DFT results

trigonal GaAl2N3 (P3m1), biaxially strained by +1% in the (0001) plane by r2SCAN -> mean atomic volume 10.9 A^3/atom
orthorhombic CaPd2Pt2Ag (Imm2) by PBEsol -> lowest ω_opt(Γ) (< 0 if imaginary) 59.78 1/cm
monoclinic InGaSe2 (Cm) by rev-vdW-DF2 -> formation enthalpy -0.48 eV/atom
triclinic CuAgHgGeS3Te (P1) by r²SCAN+D3(BJ) -> formation energy referenced to the Cm phases of Ag2HgGeS3Te and Cu2HgGeS3Te -0.461 meV/atom